DFT results

## Rb₂TaNbO₆ (Imm2)
r2SCAN+rVV10 results
conduction-band effective mass: 0.58 m_e

## CS2 (P42/mnm), at 1.5 GPa
r2SCAN+D3(BJ) results
conduction-band effective mass: 0.94 m_e

## vacancy-ordered double perovskite Rb₂SeBr₆ (Fm3̄m), +1.2% uniaxial strain along [111]
PBEsol results
remark: doubtful
conduction-band effective mass: 0.34 m_e

## Li₂BeSnSe₄ (I4̄), at 1 GPa
HSE06 results
conduction-band effective mass: 0.34 m_e

## SnPbMg₂Se₂Te₂ (P3m1), -2% biaxial strain in the (0001) plane
WC results
remark: doubtful
conduction-band effective mass: 0.39 m_e

## GaAl₄P₄As (R3m), +1.2% shear strain between [0001] and [11-20]
LDA results
remark: doubtful
conduction-band effective mass: 0.33 m_e

## C₃₀H₁₂O₄ (P1̄), at 8 GPa
rVV10 results
conduction-band effective mass: 1.83 m_e

## PbMg₂ZnTe₄ (Pmm2)
AM05 results
conduction-band effective mass: 0.51 m_e

## In₇GaSe₄S₄ (P3m1), at 0.5 GPa
SCAN+rVV10 results
conduction-band effective mass: 0.18 m_e

## MgPbHg6Se8 (Pm)
r2SCAN results
conduction-band effective mass: 0.20 m_e

## α-mercury sulfide
r2SCAN+D3(BJ) results
conduction-band effective mass: 0.59 m_e
expt.: HgS (β, F-43m): electron mass = 0.028 m_e

## Cd2Al2S2Se3 (P-3m1)
r2SCAN+D3(BJ) results
conduction-band effective mass: 0.32 m_e

## Ca₂ScAgS₄ (P2/m), +2.4% uniaxial strain along [100]
PBEsol results
remark: doubtful: the gap is so narrow that the bands may be inverted
conduction-band effective mass: 0.54 m_e

## AgBi₂S₃Cl (P2₁/m)
PBEsol results
conduction-band effective mass: 0.32 m_e

## cesium dichlorobromide (P6₃/mmc), +3% biaxial strain in the (0001) plane
LDA results
conduction-band effective mass: 1.51 m_e

## CdGeCl6 (R-3)
PBEsol results
conduction-band effective mass: 0.45 m_e